Crystal & Space group & Case & Theory & Remark & Defect formation enthalpy ΔH$_{f}$ [eV] \\
\hline
Zr2Ir3In2 & R-3m & neutral Ir vacancy (11-fold site), 28-atom cell, from the pure elements & DFT-PBEsol & - & 1.97 \\
Pt$_{7}$Ir & Fm$\bar{3}$m & neutral v$_\text{Pt}$ (next to 12 Pt), 32-atom cell, Pt-rich & DFT-PBEsol & doubtful & 0.63 \\
Rh$_{3}$Nb$_{13}$ & Amm2 & neutral v$_\text{Nb}$ (site 7 of 7), 32-atom cell, Nb-rich & DFT-r2SCAN & - & 2.83 \\
Au$_{3}$Sc$_{4}$Ge & R$\bar{3}$m & neutral v$_\text{Au}$ (next to 3 Au, 3 Ge and 8 Sc), 32-atom cell, from the pure elements & BEEF-vdW & doubtful: it includes the strain energy of another functional's geometry & 1.61 \\